DFT results

r²SCAN+rVV10 run on pristine MgO (100) facet, surface Mg atom (bonded to 5 O, and to F of the adsorbate; 0.1 Å above the adsorbate-free surface's top heavy atom; one of 2 alike) beside intact adsorbed ClF3, adsorbate coverage of 0.71 per nm² (remark: at best metastable, as a reacted form is lower) finished: d_min(Mg–O) = 2.03 angstrom, maximum Mg–O bond length = 2.21 angstrom, substrate–adsorbate bond distance d(Mg–F) = 2.05 angstrom